- MgZr$_{3}$As in No. 221: MACE-MPA-0 (machine-learned potential) lowest zone-center optical phonon frequency (negative if imaginary) -84.28 cm-1
- NbPt$_{2}$Al$_{3}$ in No. 123: PET-OMat-S (machine-learned potential) lowest zone-center optical phonon frequency (negative if imaginary) 50.67 cm-1
- C$_{4}$H$_{8}$N$_{2}$Te$_{4}$ in No. 12: r²SCAN+D3(BJ) lowest zone-center optical phonon frequency (negative if imaginary) 25.22 cm-1
- Cd$_{2}$Hg$_{2}$SSe$_{2}$Te in No. 38: Stillinger-Weber (force field) lowest zone-center optical phonon frequency (negative if imaginary) 49.90 cm-1
- Pt2AuAl in P4/mmm: EAM (force field) (remark: doubtful: it relaxed to a cell whose proportions differ from the given one's by over 8%) lowest zone-center optical phonon frequency (negative if imaginary) 61.75 cm-1
- Ba$_{3}$Ta$_{2}$CrO$_{9}$ in No. 164: MACE-MPA-0 (machine-learned potential) lowest zone-center optical phonon frequency (negative if imaginary) 86.15 cm-1
- Y$_{5}$Pb$_{2}$O$_{12}$ in No. 12: SevenNet-0 (machine-learned potential) lowest zone-center optical phonon frequency (negative if imaginary) 67.11 cm-1
- HfZr2PdNi3Sb4 in Pm: SevenNet-l3i5 (machine-learned potential) lowest zone-center optical phonon frequency (negative if imaginary) 38.45 cm-1
- BaAl$_{2}$TiO$_{6}$ in No. 123: SevenNet-0 (machine-learned potential) lowest zone-center optical phonon frequency (negative if imaginary) -380.8 cm-1
- C$_{2}$H$_{7}$N$_{3}$O$_{2}$ in No. 2, under 1 GPa: HSE06+D3(BJ) lowest zone-center optical phonon frequency (negative if imaginary) 73.24 cm-1
- Zr$_{5}$Zn$_{2}$C$_{3}$ in No. 166: PET-MAD-S 1.6 (machine-learned potential) lowest zone-center optical phonon frequency (negative if imaginary) 41.18 cm-1
- VTaMnGe in No. 216: SOGGA lowest zone-center optical phonon frequency (negative if imaginary) 163.6 cm-1
- C$_{24}$H$_{15}$F$_{6}$O$_{8}$NS$_{8}$ in No. 2: rVV10 lowest zone-center optical phonon frequency (negative if imaginary) -926.6 cm-1
- Au$_{2}$AgSn$_{6}$ in No. 12: SevenNet-l3i5 (machine-learned potential) lowest zone-center optical phonon frequency (negative if imaginary) 13.43 cm-1
- MnInSi in No. 62: MACE-MPA-0 (machine-learned potential) (remark: doubtful: it relaxed to a cell whose proportions differ from the given one's by over 8%) lowest zone-center optical phonon frequency (negative if imaginary) -65.15 cm-1
- Ta$_{2}$V$_{2}$NbCr$_{7}$Mo$_{4}$ in No. 121: SevenNet-l3i5 (machine-learned potential) lowest zone-center optical phonon frequency (negative if imaginary) 89.62 cm-1
- Cu$_{2}$HgGeSeS$_{2}$Te in No. 8: PET-OMAD-S (machine-learned potential) lowest zone-center optical phonon frequency (negative if imaginary) 32.82 cm-1
- Cr$_{2}$CoGe in No. 123: optPBE-vdW lowest zone-center optical phonon frequency (negative if imaginary) 111.3 cm-1
- Ni$_{4}$BPb in No. 123: PBEsol lowest zone-center optical phonon frequency (negative if imaginary) 83.88 cm-1
- PtIn$_{4}$ in No. 229: PBEsol lowest zone-center optical phonon frequency (negative if imaginary) -36.93 cm-1
- PtAuBi$_{2}$ in No. 164: PET-OMat-S (machine-learned potential) lowest zone-center optical phonon frequency (negative if imaginary) 58.45 cm-1
- tetrataenite (NiFe), uniaxially strained by +2.25% along [110]: PBEsol lowest zone-center optical phonon frequency (negative if imaginary) 204.8 cm-1
- MoPtAu in No. 65: EAM (force field) lowest zone-center optical phonon frequency (negative if imaginary) 66.12 cm-1
- Bi2STeH2 in P-3m1: WC lowest zone-center optical phonon frequency (negative if imaginary) -209.8 cm-1